DFT results

GGA-PBEsol run on SnGe2Se2Te (space group P3m1), (11-20) surface, 8.3 Å film (remark: doubtful: it includes the strain energy of another functional's geometry) finished: specific surface energy = 0.3 J m⁻²
GGA-PBEsol run on InGaAlP3 (space group C2221), (110)-oriented surface, film 5.3 angstroms in thickness finished: specific surface energy = 0.9 J m⁻²
r²SCAN run on ZrTiO4 (space group P21), (001)-oriented surface, film 10.3 angstroms in thickness finished: specific surface energy = 2.5 J m⁻²
LDA run on Si2CN4 (space group Aea2), (100) surface, 11.0 Å film (remark: doubtful: it includes the strain energy of another functional's geometry) finished: specific surface energy = 1.5 J m⁻²
revPBE+D3(BJ) run on Al2PAs (space group R3m), (11-20)-oriented surface, film 6.0 angstroms in thickness (remark: doubtful: it includes the strain energy of another functional's geometry) finished: specific surface energy = 1.2 J m⁻²
PET-OMAD-S (machine-learned potential) run on HgSb4 (space group P21/c), (001)-oriented surface, film 9.5 angstroms in thickness finished: specific surface energy = 0.3 J m⁻²
r²SCAN run on HfSiO4 (space group F-43m), (110) surface, 11.7 Å film (remark: doubtful: it includes the strain energy of another functional's geometry) finished: specific surface energy = 1.7 J m⁻²
GGA-PBE run on L12 Fe3Pt, (111)-oriented surface, film 6.5 angstroms in thickness finished: specific surface energy = 1.9 J m⁻²
LDA run on Ta2O5 (space group Cmmm), (110)-oriented surface, film 11.1 angstroms in thickness (remark: doubtful: it includes the strain energy of another functional's geometry) finished: specific surface energy = 0.9 J m⁻²
r2SCAN+D3(BJ)-ATM run on Mg3Cd2O5 (space group Immm), (010)-oriented surface, film 6.7 angstroms in thickness finished: specific surface energy = 1.0 J m⁻²
EAM (force field) run on PtAl (space group P4/mmm), (110) surface, 9.1 Å film finished: specific surface energy = 1.0 J m⁻²
PET-MAD-S 1.6 (machine-learned potential) run on GaAl3PAs3 (space group R3m), (11-20)-oriented surface, film 6.0 angstroms in thickness finished: specific surface energy = 0.9 J m⁻²
GGA-PBE run on ZnWO4 (space group P2/c), (001) surface, 10.0 Å film finished: specific surface energy = 0.8 J m⁻²
GGA-PBE run on Ta3CN2 (space group Imm2), (010)-oriented surface, film 9.0 angstroms in thickness (remark: doubtful: it includes the strain energy of another functional's geometry) finished: specific surface energy = 3.5 J m⁻²
r²SCAN run on MoNiSi (space group F-43m), (110) surface, 9.9 Å film (remark: doubtful: it includes the strain energy of another functional's geometry) finished: specific surface energy = 2.0 J m⁻²
GGA-PBE run on L11 PtCu (space group R-3m), (10-10)-oriented surface, film 3.9 angstroms in thickness finished: specific surface energy = 1.7 J m⁻²
PET-MAD-S 1.6 (machine-learned potential) run on Cd2SeTe (space group P3m1), (11-20) surface, 4.5 Å film finished: specific surface energy = 0.2 J m⁻²
PET-OMat-S (machine-learned potential) run on Cd4ZnTe5 (space group Imm2), (100) surface, 9.2 Å film finished: specific surface energy = 0.2 J m⁻²
AM05 run on omega-phase Zr, (0001)-oriented surface, film 5.2 angstroms in thickness (remark: doubtful: it includes the strain energy of another functional's geometry) finished: specific surface energy = 2.4 J m⁻²; vs measured: Zr (α (hcp), P63/mmc): mean surface energy = 1.9 J/m²
MACE-MPA-0 (machine-learned potential) run on alpha-cristobalite SiO2 (space group P41212), (001) surface, 7.0 Å film finished: specific surface energy = 1.9 J m⁻²; vs measured: SiO2 (phase not stated): mean surface energy = 0.287 J/m²
SevenNet-0 (machine-learned potential) run on VNbCN (space group P3m1), (11-20)-oriented surface, film 4.3 angstroms in thickness finished: specific surface energy = 2.2 J m⁻²
GGA-PBEsol run on MoC (space group F-43m), (110)-oriented surface, film 11.5 angstroms in thickness finished: specific surface energy = 2.0 J m⁻²
MACE-MPA-0 (machine-learned potential) run on CdHg2S3 (space group P3m1), (11-20) surface, 6.2 Å film finished: specific surface energy = 0.2 J m⁻²
PET-OMAD-S (machine-learned potential) run on NaBiS2 (space group Fdd2), (100)-oriented surface, film 6.1 angstroms in thickness finished: specific surface energy = 0.7 J m⁻²
PET-OMat-S (machine-learned potential) run on Pt2Mo-type VNi2 (space group Immm), (010)-oriented surface, film 8.9 angstroms in thickness finished: specific surface energy = 2.8 J m⁻²
GGA-PBE run on ZnP2O6 (space group C2/c), (001)-oriented surface, film 7.1 angstroms in thickness finished: specific surface energy = 1.0 J m⁻²
PBE+D3(BJ) run on GaAlPSb (space group P3m1), (11-20) surface, 4.1 Å film (remark: doubtful: it includes the strain energy of another functional's geometry) finished: specific surface energy = 0.6 J m⁻²
GGA-PBEsol run on Si2N2O (space group Cmc21), (010)-oriented surface, film 8.3 angstroms in thickness (remark: doubtful: it includes the strain energy of another functional's geometry) finished: specific surface energy = 2.1 J m⁻²
r²SCAN run on Y2CO (space group R-3m), (10-10)-oriented surface, film 4.0 angstroms in thickness finished: specific surface energy = 1.9 J m⁻²
r2SCAN+SOC run on ThB12 (space group Fm-3m), (001)-oriented surface, film 3.8 angstroms in thickness (remark: doubtful: it includes the strain energy of another functional's geometry) finished: specific surface energy = 3.4 J m⁻²
PET-OMat-S+D3(BJ) (machine-learned potential) run on rock salt MgO, (001)-oriented surface, film 6.3 angstroms in thickness finished: specific surface energy = 1.4 J m⁻²; vs measured: surface energy = 1.2 J/m² ((001) face, extrapolated to 0 K)
GGA-PBEsol run on wurtzite BeTe, (11-20)-oriented surface, film 12.0 angstroms in thickness (remark: doubtful: it includes the strain energy of another functional's geometry) finished: specific surface energy = 0.5 J m⁻²